[r²SCAN] Al5N2P2Sb (R3m), on the lattice of Ga5N2P2Sb: mean distance to the nearest neighbour = 2.140 Å, mean distance from the Al site to its first shell of neighbours = 2.190 Å
[SevenNet-l3i5 (machine-learned potential)] trigonal BaSi2 (P-3m1), +1.6% uniaxial strain along [11-20], other dimensions held: energy relative to the unstrained cell = 1.524 meV/atom, uniaxial stress, positive in tension = 1.148 GPa
[r²SCAN] Ga4Mn2Sc (I4/mmm): elastic constant C13 = 20.90 GPa, elastic constant C33 = 143.5 GPa, elastic constant C44 = 40.73 GPa, largest spin moment on one atom = 3.344 μB, Poisson's ratio (Hill average) = 0.199, longitudinal speed of sound in a polycrystal = 4.747 km/s
[DFT-LDA] PbTe2 (I4/mcm): bulk modulus = 48 GPa
[GGA-PBEsol] Al3Au2IrHf3 (P-62m), at 4 GPa: volume = 17.1 Å³/atom
[PET-OMat-S (machine-learned potential)] Al2TiLa3O9 (P-3m1), at 12 GPa: volume = 10.9 Å³/atom
[r²SCAN] changchengite (BiIrS), -2.4% uniaxial strain along [001]: volume = 19.4 Å³/atom
[r²SCAN] BaSb3 (P21/c), -2.4% biaxial strain in the (001) plane: calculated smallest direct gap = 0.854 eV
[HSE] MgCl2 (Fm-3m): calculated smallest direct gap = 5.028 eV; vs measured: MgCl2 (R-3m): band gap 9.2 eV
[r²SCAN+rVV10] Rh2Mn2Ba2As3P (C2): calculated band gap = 0.00 eV
[mBEEF] Ba2CaRuO6 (I4/m) (remark: not the ground state): density of states within about 0.2 eV of the Fermi level = 0.507 states/eV per atom, spin polarisation near the Fermi level = 100 %, largest spin moment on one atom = 1.398 μB
[r²SCAN+D4] kyanite (Al2SiO5), -1.6% uniaxial strain along [100]: calculated smallest direct gap = 6.850 eV; vs measured: unstrained Al2SiO5 (kyanite, P-1): band gap 9.4 eV (300 K, normal-incidence specular reflectance)